Relaxed structures from a DFT study of the recoil ejection of Si from the surface of Si(111), with one Cl on each top Si atom

They can include metastable forms, forms that only their symmetry keeps from distorting, and reference structures, such as a clean host or a free molecule. Many lattices were held, and may come from another functional. Learned potentials proposed many of the starting structures, and made any amorphous part.

A slab (9 Cl, 9 H and 54 Si atoms), relaxed in RPBE with the first 27 atoms held:
72
Lattice="11.531 0 0 -5.7655 9.9861 0 0 0 24.6" pbc="T T F"
H 1.921 1.11 2
H 5.765 1.11 2
H 9.609 1.11 2
H 0 4.439 2
H 3.843 4.439 2
H 7.687 4.439 2
H -1.922 7.767 2
H 1.921 7.767 2
H 5.765 7.767 2
Si 1.922 1.11 3.495
Si 5.766 1.11 3.495
Si 9.609 1.11 3.495
Si 0 4.438 3.495
Si 3.844 4.438 3.495
Si 7.687 4.438 3.495
Si -1.922 7.767 3.495
Si 1.922 7.767 3.495
Si 5.766 7.767 3.495
Si 0 0 4.28
Si 3.844 0 4.28
Si 7.687 0 4.28
Si -1.922 3.329 4.28
Si 1.922 3.329 4.28
Si 5.766 3.329 4.28
Si -3.844 6.657 4.28
Si 0 6.657 4.28
Si 3.844 6.657 4.28
Si 0 0 6.654
Si 3.843 0 6.653
Si 7.688 0.001 6.653
Si -1.921 3.329 6.653
Si 1.922 3.328 6.653
Si 5.766 3.329 6.652
Si -3.844 6.658 6.653
Si 0.001 6.658 6.652
Si 3.845 6.658 6.653
Si 0.001 2.219 7.466
Si 3.845 2.219 7.465
Si 7.689 2.219 7.466
Si -1.921 5.548 7.464
Si 1.924 5.547 7.465
Si 5.767 5.547 7.465
Si -3.843 8.877 7.466
Si 0.001 8.878 7.465
Si 3.844 8.876 7.466
Si 0.001 2.219 9.845
Si 3.846 2.22 9.845
Si 7.687 2.22 9.845
Si -1.922 5.548 9.843
Si 1.923 5.548 9.843
Si 5.766 5.546 9.845
Si -3.843 8.877 9.844
Si 0.001 8.877 9.843
Si 3.844 8.877 9.844
Si 1.924 1.11 10.637
Si 5.767 1.108 10.638
Si 9.61 1.11 10.637
Si 0.001 4.438 10.636
Si 3.844 4.439 10.638
Si 7.69 4.439 10.637
Si -1.921 7.767 10.636
Si 1.923 7.767 10.636
Si 5.767 7.766 10.637
Cl 1.926 1.111 12.717
Cl 5.767 1.106 12.718
Cl 9.61 1.11 12.717
Cl 0.001 4.437 12.716
Cl 3.844 4.439 12.718
Cl 7.692 4.439 12.717
Cl -1.921 7.766 12.716
Cl 1.923 7.766 12.716
Cl 5.767 7.764 12.717
